First-principles data

revPBE+D3(BJ) predicts that ordered RbCl0.5I0.5 in P4/mmm has a formation energy from the elements of -2.15 eV per atom.